crystal  system  method  remark  core-level C 1s binding-energy shift (relative to C bonded to 2 H, C and S in gaseous BuSH) [eV]  initial-state part of the C 1s shift (relative to C bonded to 2 H, C and S in gaseous BuSH) [eV]  final-state (screening) part of the C 1s shift (relative to C bonded to 2 H, C and S in gaseous BuSH) [eV]
clean (-111) face of HfO2 in the monoclinic phase  C atom (bonded to 2 H, C and S) of intact adsorbed BuSH, coverage 0.76 per nm²  r²SCAN ΔSCF on r²SCAN+rVV10 geometries  not checked against measurements  -0.50  0.85  -1.35